{"compound": "α-HNaO", "space_group": "Cmcm, orthorhombic", "system": "P21/m symmetry prior to optimization", "method": "PBE0", "remark": "doubtful: it includes the strain energy of another functional's geometry", "relative energy vs. the Cmcm polymorph [meV per atom]": 0.020}
{"compound": "SrZrO3", "space_group": "Imma", "method": "vdW-DF", "relative energy vs. the Cmcm polymorph [meV per atom]": -1.30}